DFT results

* RuSi4P4 [P1], light: lamp, lifetime: 1, gap: G0W0, bands: semilocal: a photovoltaic cell's simulation (drift-diffusion, with G0W0's gap and AMSET on r2SCAN's bands) PCE under the lamp 3.82 %, open-circuit voltage under lamp illumination 0.83 V, Isc per watt of incident lamp light 60 mA/W, fill factor under lamp illumination 77 %
* Mn2CoSn [Imm2]: PBEsol+DMFT at 600 K with a fixed double counting magnetic-ion PDOS normalized to the total DOS at the poorer DMFT gap edge (0 when the gap is absent or determined by a wide band) 0.00 %, average long-lived magnetic moment of the Mn atoms from DMFT 3.32 μB
* cubic perovskite KPaO3: DFT-r2SCAN total magnetic moment per atom 0.00 μB per atom
* Mn2Fe [I4/mmm]: DFT-r2SCAN ρ 7.06 g/cm3, energy above the convex hull of competing phases 50 meV per atom, energy of cohesion 3.66 eV per atom, DOS at the Fermi level 0.72 per eV per atom
* AgMg2AlSe4 [Pmn21]: DFT-r2SCAN shear modulus μ 17 GPa, Young's modulus 47 GPa
* ordered Sr0.5Ca0.5O2 [C2]: AFQMC on cohesion (against r2SCAN) change in cohesive energy on going from DFT to auxiliary-field QMC -0.13 eV per atom
* manganese metatitanate [R3c], (11-20) surface: r2SCAN+U E_surf 1.31 J/m^2
* Ti3NbAl2 [P-3m1], (01-12) surface: DFT-r2SCAN E_surf 2.14 J/m^2